{"compound": "single Xe atom interacting with a perfect free-standing graphene monolayer", "method": "rev-vdW-DF2 on r²SCAN+rVV10 geometries", "remark": "r2SCAN+rVV10 missed its lab check on the few such cases measured; bonds of the sheet break open; partly strain, at r2SCAN+rVV10's lattice constant", "potential energy at the permeation saddle point relative to infinite gas–sheet separation [eV]": 19.12, "penetration barrier relative to the physisorption minimum [eV]": 19.27}
{"compound": "one CO2 molecule on a freestanding h-BN monolayer with one hydrogen-passivated nanopore (a six-atom hexagon removed, 6 rim atoms, one H per rim atom)", "method": "rev-vdW-DF2 on r²SCAN+rVV10 geometries", "remark": "r2SCAN+rVV10 missed its lab check on the few such cases measured; bonds of the sheet break open; the molecule pulls one of the sheet's atoms from its place; one such state, which may not be the lowest", "energy relative to the free gas (chemisorbed) [eV]": -0.64}
{"compound": "one He atom on free-standing graphene with a divacancy", "method": "rev-vdW-DF2 on r²SCAN+rVV10 geometries", "remark": "r2SCAN+rVV10 missed its lab check on the few such cases measured; partly strain, at r2SCAN+rVV10's lattice constant", "potential energy at the permeation saddle point relative to infinite gas–sheet separation [eV]": 3.06, "penetration barrier relative to the physisorption minimum [eV]": 3.08}
{"compound": "one Kr atom on free-standing monolayer h-BN with a six-atom hole (one ring) whose 6 rim atoms each carry one H", "method": "rev-vdW-DF2 on r²SCAN+rVV10 geometries", "remark": "r2SCAN+rVV10 missed its lab check on the few such cases measured; partly strain, at r2SCAN+rVV10's lattice constant", "potential energy at the permeation saddle point relative to infinite gas–sheet separation [eV]": 1.97, "penetration barrier relative to the physisorption minimum [eV]": 2.09}
{"compound": "one He atom on free-standing monolayer h-BN with a single B vacancy", "method": "rev-vdW-DF2 on r²SCAN+rVV10 geometries", "remark": "r2SCAN+rVV10 missed its lab check on the few such cases measured; partly strain, at r2SCAN+rVV10's lattice constant", "potential energy at the permeation saddle point relative to infinite gas–sheet separation [eV]": 1.95, "penetration barrier relative to the physisorption minimum [eV]": 1.98}
{"compound": "single HCl molecule on suspended graphene with a one-ring hexavacancy whose 6 edge carbons are substituted by nitrogen", "method": "rev-vdW-DF2 on r²SCAN+rVV10 geometries", "remark": "r2SCAN+rVV10 missed its lab check on the few such cases measured; partly strain, at r2SCAN+rVV10's lattice constant", "potential energy at the permeation saddle point relative to infinite gas–sheet separation [eV]": 0.67, "penetration barrier relative to the physisorption minimum [eV]": 1.15}
{"compound": "single He atom on free-standing single-layer 1H-WS2 with a monovacancy in the upper S plane", "method": "HSE06-D3(BJ) on r²SCAN+rVV10 geometries", "remark": "r2SCAN+rVV10 missed its lab check on the few such cases measured; partly strain, at r2SCAN+rVV10's lattice constant", "potential energy at the permeation saddle point relative to infinite gas–sheet separation [eV]": 5.80, "barrier to pass through the sheet from its physisorption well on the upper side [eV]": 5.82}
{"compound": "one H2 molecule on free-standing monolayer 1H-MoS2 with two S vacancies, one in each face and as close as they can be", "method": "RPBE-D3(0) on r²SCAN+rVV10 geometries", "remark": "r2SCAN+rVV10 missed its lab check on the few such cases measured; one such state, which may not be the lowest", "energy relative to the free gas (dissociated and chemisorbed) [eV]": -0.52}
{"compound": "NO/SiO2 (single molecule on a pristine free-standing hexagonal bilayer)", "method": "RPBE-D3(0) on r²SCAN+rVV10 geometries", "remark": "r2SCAN+rVV10 missed its lab check on the few such cases measured; partly strain, at r2SCAN+rVV10's lattice constant", "potential energy at the permeation saddle point relative to infinite gas–sheet separation [eV]": 0.70, "barrier to pass through the sheet from its deepest physisorption well [eV]": 0.80, "height of the highest peak of the crossing energy profile above the well within the opening [eV]": 0.61}
{"compound": "freestanding single-vacancy graphene (one C removed) with one Ar atom on it", "method": "HSE06-D3(BJ) on r²SCAN+rVV10 geometries", "remark": "r2SCAN+rVV10 missed its lab check on the few such cases measured; partly strain, at r2SCAN+rVV10's lattice constant", "potential energy at the permeation saddle point relative to infinite gas–sheet separation [eV]": 9.27, "penetration barrier relative to the physisorption minimum [eV]": 9.37}
{"compound": "one Ar atom on free-standing pristine monolayer 1H-MoSe2", "method": "HSE06-D3(BJ) on r²SCAN+rVV10 geometries", "remark": "r2SCAN+rVV10 missed its lab check on the few such cases measured; partly strain, at r2SCAN+rVV10's lattice constant", "potential energy at the permeation saddle point relative to infinite gas–sheet separation [eV]": 11.15, "penetration barrier relative to the physisorption minimum [eV]": 11.28}
{"compound": "single Kr atom on free-standing nanoporous graphene (one hexagon of six C atoms removed, 6 pore-edge atoms substituted by N)", "method": "RPBE-D3(0) on r²SCAN+rVV10 geometries", "remark": "r2SCAN+rVV10 missed its lab check on the few such cases measured; partly strain, at r2SCAN+rVV10's lattice constant", "potential energy at the permeation saddle point relative to infinite gas–sheet separation [eV]": 1.48, "penetration barrier relative to the physisorption minimum [eV]": 1.63}